Calculated properties

interstitial F atom at the asymmetric Σ75 interface joining (3 -4 0) and (2 -11 10) faces of fcc Cu grains, 52.2° misorientation, 62 sites prescreened with a machine-learned potential, this one at rank 2 from the most stable, 1.04 solute atoms per square nanometre by r²SCAN (remark: the solute changed the boundary's structure) -> nearest-neighbor F-Cu distance (shortest) 2.06 Å, q_Bader(F solute) -0.77 e, V_Voronoi(F solute) 11.7 Å3